Simulation summary

compound, symmetry, method, remark, ratio of bulk to shear moduli (K/G), compressional wave velocity [km/s], shear wave velocity [km/s], average elastic wave velocity v_m [km/s], Debye temp. [K], "κ_ph,min [W m-1 K-1]"
Y6GaAs2, P-62m, r2SCAN+rVV10, "metallic, and in good metals electrons carry most of the heat", 1.73, 4.72, 2.69, 2.99, 304, 0.65
Ba3Zn2Ge4, C2/m, r2SCAN, "metallic, and in good metals electrons carry most of the heat", 1.32, 4.12, 2.53, 2.80, 276, 0.56
Cu2AgSn4, R-3m, r2SCAN, "metallic, and in good metals electrons carry most of the heat", 2.91, 3.71, 1.80, 2.03, 217, 0.53
Y8GaSe4S3, R-3m, r2SCAN, "metallic, and in good metals electrons carry most of the heat", 1.61, 5.29, 3.09, 3.43, 358, 0.78
Y3Ni2PdIn3, P-62m, r2SCAN, "metallic, and in good metals electrons carry most of the heat", 2.72, 4.33, 2.15, 2.41, 262, 0.64
CaMnP2O7, P-1, r2SCAN+U, -, 1.77, 5.99, 3.40, 3.78, 494, 1.4
Pd4Al3Si, R3, r2SCAN, "metallic, and in good metals electrons carry most of the heat", 2.29, 5.87, 3.08, 3.45, 424, 1.1
SmOF, R-3m, r2SCAN, -, 2.13, 5.63, 3.03, 3.38, 416, 1.1
Sm3Fe5O12, Ia-3d, r2SCAN+U, -, 2.17, 6.53, 3.49, 3.90, 502, 1.4
Mg6Ga5Al, Immm, r2SCAN, "metallic, and in good metals electrons carry most of the heat", 1.87, 4.95, 2.77, 3.08, 347, 0.84
CaP2O6, Cc, r2SCAN, -, 2.01, 6.03, 3.30, 3.68, 468, 1.3
Sc6BiSb2As3, C2/m, r2SCAN, "metallic, and in good metals electrons carry most of the heat", 1.68, 5.01, 2.89, 3.21, 335, 0.74
AgInGa, F-43m, r2SCAN, "metallic, and in good metals electrons carry most of the heat", 4.83, 3.26, 1.31, 1.49, 158, 0.42
IrSi3P3, P2_1, r2SCAN, -, 1.44, 7.26, 4.36, 4.82, 562, 1.4
BaSiP2, C2/c, r2SCAN+rVV10, -, 1.77, 5.24, 2.98, 3.31, 339, 0.74
Ti6IrPt, Pm-3, r2SCAN, "metallic, and in good metals electrons carry most of the heat", 2.91, 5.30, 2.57, 2.89, 343, 0.92
VCrMn, P4mm, r2SCAN, "metallic, and in good metals electrons carry most of the heat", 1.14, 5.71, 3.63, 3.99, 503, 1.3
Pd2PtAgB, P4/mmm, r2SCAN, "metallic, and in good metals electrons carry most of the heat", 3.19, 4.52, 2.13, 2.39, 292, 0.82
V5WMo4, P4/mmm, r2SCAN, "metallic, and in good metals electrons carry most of the heat", 3.71, 5.87, 2.61, 2.95, 361, 1.0
BaCu6Te6Se, P2, r2SCAN, -, 2.23, 3.56, 1.89, 2.11, 217, 0.49
Ir3PtB3, R-3, r2SCAN, "metallic, and in good metals electrons carry most of the heat", 3.36, 4.58, 2.11, 2.38, 306, 0.92
RhAsSe, P2_13, r2SCAN, -, 1.55, 5.76, 3.39, 3.76, 429, 1.0
Ba2Fe2P2N, C2/m, r2SCAN, -, 1.52, 4.58, 2.71, 3.00, 326, 0.74
Zr9Ir7In14, Fm-3m, r2SCAN, "metallic, and in good metals electrons carry most of the heat", 2.21, 4.32, 2.30, 2.57, 277, 0.65
Sc2Pt2In3Ge, Cm, r2SCAN, "metallic, and in good metals electrons carry most of the heat", 2.54, 4.25, 2.16, 2.42, 267, 0.65
ScCuGe, P63mc, r2SCAN, "metallic, and in good metals electrons carry most of the heat", 1.47, 5.88, 3.51, 3.89, 457, 1.1
Y6Ir5Au, Immm, r2SCAN, "metallic, and in good metals electrons carry most of the heat", 2.93, 4.07, 1.97, 2.22, 241, 0.60
GdMoC2, Pnma, r2SCAN, "metallic, and in good metals electrons carry most of the heat", 1.92, 6.22, 3.45, 3.84, 483, 1.3
Zr4GeAs7, Pm, r2SCAN, "metallic, and in good metals electrons carry most of the heat", 1.51, 5.62, 3.33, 3.69, 411, 0.96
La2ScRh4As3, P-4m2, r2SCAN, "metallic, and in good metals electrons carry most of the heat", 3.15, 4.75, 2.24, 2.52, 282, 0.72
Ti5WZn2, I4/mmm, r2SCAN, "metallic, and in good metals electrons carry most of the heat", 3.08, 5.09, 2.42, 2.73, 322, 0.87
MgTiRuIr, F-43m, r2SCAN, "metallic, and in good metals electrons carry most of the heat", 2.17, 5.53, 2.96, 3.30, 403, 1.1